First-principles data

When HfSSe [No. 156] (-2.4% equibiaxial strain in (0001)) is calculated with PET-OMat-S+D3(BJ) (machine-learned potential), the average volume per atom is 22.0 A^3/atom.
When Ba4N2BrI [No. 166] is calculated with SCAN, the hole effective mass (harmonic mean over directions) is 1.598 m_0.